amorphous ternary oxide containing indium and zinc in a mole ratio of 1 to 5, H atom (neighbours Zn at 1.63 Å (which has 3 O), Zn at 1.68 Å (4 O); nearest O at 2.49 and 2.75 Å) at an O vacancy holding two H (charge 0; as two H on metals; the missing O was bonded to 4 Zn; nearest metals Zn at 1.9 Å, Zn at 1.9 Å, Zn at 2.3 Å, Zn at 2.4 Å and Zn at 3.1 Å); LAK on r2SCAN geometries (remark: such values missed their lab check, which had only other elements; a learned potential made the glass); C_Q (e²qQ/h) of ²H: 0.092 MHz; quadrupolar asymmetry: 0.08
Si solute at the Σ13(431)[$\bar{1}$11] symmetric tilt grain boundary of fcc Cu, solute coverage of 1.02 nm⁻²; RPBE (remark: the same calculation in r2SCAN missed its lab check); segregation energy at the most stable site, relative to the most stable site in bulk Cu (negative = bound): -0.36 eV
Zr(NEtMe)4 adsorbed on Si(100)-(2×1), with one NH2 and one H on each dimer, and every NH2 on the same side of the row, intact molecule, surface coverage 0.42 nm^-2; r2SCAN+rVV10; surface deformation energy: 0.21 eV; adsorbate deformation energy: 0.56 eV; interaction energy of the deformed adsorbate and surface: -1.72 eV; nonlocal correlation contribution to the adsorption energy (dispersion): -0.71 eV
pristine am-Al$_2$O$_3$ surface, surface Al atom (bonded to 3 O, and to N of the adsorbate; 0.1 Å below the adsorbate-free surface's top heavy atom) beside intact adsorbed SiMe3(NMe2), 0.90 nm⁻² coverage; PBEsol ΔSCF on r2SCAN+rVV10 geometries (remark: its lab check passed, but had no case like this; one small patch, and a learned potential made the glass; its calibration, in a metal, may not carry over; at best metastable, as a reacted form is lower); BE(Al 2p3/2) relative to E$_{vac}$ of the surface prior to adsorption (single-line experimental calibration): 78.86 eV
dissociation of adsorbed Si$_2$Cl$_6$ into 2 SiCl$_3$* on Co/Si-terminated CoSi(100) precovered with 3.4 PF$_3$ nm⁻², supercell area of 1.17 nm²; rev-vdW-DF2 (remark: the barrier may be far too high, as the path may not begin at the reactant's lowest pose; further bonds break past the saddle); Si···Si distance in the TS, breaking bond: 3.06 Å; ν$_{imag}$ of the transition state (magnitude, slab frozen): 123 cm⁻¹; net Bader charge of the adsorbate at the transition state: -0.70 e; zero-point energy contribution to the forward activation barrier: -0.03 eV
amorphous ternary oxide containing gallium and zinc in a mole ratio of 5 to 1, O atom (neighbours Ga at 1.84 Å (which has 4 O), Ga at 1.88 Å (5 O), Ga at 1.93 Å (5 O)), no defects, quench #8, broadening = 1 eV, energy calibrated to expt. ZnO peak; r2SCAN with a full core hole (remark: such values missed their lab check; a learned potential made the glass); O K-edge absorption onset at a cross section of 0.25 Mb: 532.89 eV; E$_{centroid}$ (O K-edge XAS, 528–548 eV): 538.97 eV; O K-edge XANES peak energy (peak 1 of 2): 534.9 eV; position of the 2nd of 2 oxygen K-edge absorption peaks: 538.2 eV
clean AlN(10$\bar{1}$0) surface, reaction NH2N(CH3)2(g) → NH2* + N(CH3)2* (dissociative adsorption; NH2 goes to the N atom and N(CH3)2 to the Al atom) at two top atoms that face each other across a trough (bare Al and bare N), cell area 1.23 nm²; HSE06-D3(BJ)//r2SCAN+rVV10 (remark: not checked against measurements); E$_{ads}$ before reaction (negative = bound): -2.82 eV; energy change on forming the product from the separated reactants: -1.17 eV
SiO$_2$ on (001) silicon (model 3), Si atom (bonded to 2 O at 1.67 Å, 1 B at 1.95 Å and 1 Si at 2.39 Å; bonded to the added B; 0.4 Å into the amorphous SiO2 from the interface) at a Si dangling bond (backed by three Si, a centre of the Pb family) with B in place of the Si (charge -1; spin moment 1 μB; 1.1 Å into the Si from the interface) in a stack; HSE06 ΔSCF (remark: atoms' shifts narrowly missed their lab check; one small model of the interface; the mean of any spin-split line; the frozen core made Si's shifts 12% too large in test molecules); ΔE$_B$(Si 2p) relative to the same atom in the defect-free system: -0.80 eV
OH-terminated α-cristobalite SiO$_2$(101) with 4.9 single Si-OH groups per nm², band of the bend of OH bonded to Si (one mode per cell) at the reacting site after the step La-O-H* + Hf(NMe2)4 → La-O-Hf(NMe2)3* + HNMe2 (earlier: LaCp3 binds at O-H and loses Cp as CpH, then H2O replaces the grafted group's Cp with OH, releasing CpH (twice)), 1.6 nm² surface cell; rev-vdW-DF2 (remark: not checked against measurements; other bonds also changed, which the equation doesn't show; the product may have lower forms); per-cell infrared absorption intensity for light polarized normal to the surface: 4.7 km/mol
amorphous-phase In$_2$O$_3$, In atom (bonded to 5 O; 3.33 Å from the defect) at interstitial H (charge -1; as H on metal; nearest metals In at 2.0 Å, In at 2.1 Å, In at 2.4 Å, In at 2.8 Å and In at 3.3 Å); HSE06 on r2SCAN geometries (remark: such values missed their lab check, which had only other elements; a learned potential made the glass; usually not the lowest form at this charge); C_Q (e²qQ/h) of ¹¹⁵In: 221 MHz
gaseous Co(iPr-amd)2, name: bis(N,N'-diisopropylacetamidinato)cobalt; ωB97M-V without VV10//ωB97X-D3(BJ); permanent electric dipole moment: 0.09 D
gaseous Fe(CO)4(PMe3), name: tetracarbonyl(trimethylphosphine)iron; ωB97M-V//ωB97X-D3(BJ) (remark: not checked against measurements); anion VDE (anion is a weakly bound complex of fragments): 2.82 eV